Simulation summary

1. Mg3CoF8 [C2/m]: r2SCAN+rVV10 net magnetization 0.25 μB/atom
2. Co2 Cu2 Fe2 Ge3 Sn1 [Pmm2, #25]: PBEsol N(E) within ~0.4 eV of E_F 0.737 states/eV per atom, DOS spin polarization near E_F -7.30 %, G_VRH 77.27 GPa, E_VRH 199.7 GPa, highest Gamma-point phonon wavenumber of the calculated cell 326.7 cm-1, maximum local spin moment 0.800 Bohr magnetons